compound  symmetry  system  functional  remark  E_vac − E_CBM [eV]  observed
RbSrCO3F  -  (11-20) film, about 8 Å thick, with S for the outermost O  LAK  -  2.08  -
BC8 Si  -  (1 1 0) facet, 11.8 Å thick hydrogen-passivated film  PBE  -  4.20  -
α-Ga2O3  R-3c  (0001) surface, 4.5 Å film  PBE  -  3.65  Ga2O3 (C2/m): electron affinity = 4 eV
NaLaCd4P4  P2/m  (1 0 0) facet, 14.0 Å thick layer  PBE  -  3.26  -
Ga6Te3SeS2  -  neutral point defect V_{S} in a sheet, cell size N_atoms = 36  PBEsol  doubtful  4.87  -
ZrTiPt2Se4Te4  -  ultrathin sheet  rSCAN  doubtful  4.64  -
LaAlTe3  I-4m2  (1 0 0) facet, 8.8 Å thick layer  PBE+D3(BJ)  -  5.11  -
Ga3AsSb2  I-4m2  (1 0 0) facet, 8.5 Å thick layer  r2SCAN  -  4.08  -
HfSn2Se6  -  ultrathin sheet  PBEsol  -  5.57  -
InAlAsP  P3m1  (11-20) facet, 4.1 Å thick layer  r2SCAN  -  3.56  -
γ-GaSe  R3m  ultrathin sheet, thickness of 3 layers  HSE06@PBE  -  3.55  GaSe (phase not stated): electron affinity = 3.35 eV
BiSbSe3  -  sheet  HSE06@PBE  -  4.89  -